Simulation summary

- Hf4BP3 (space group Pm-3m), at 6 GPa: HSE12s calculated band gap Eg 0.0 eV
- Zr4InGaC2 (zirconium indium gallium carbide) (space group R-3m): HSE06 calculated band gap Eg 0.0 eV
- bromine (Br) (space group Cmce), at 2 GPa: LDA calculated band gap Eg 1.0 eV
- Ir-Co-Rh-Al compound Ir2Co2RhAl5 (space group C2/m): PBEsol+DMFT calculated band gap Eg 0.0 eV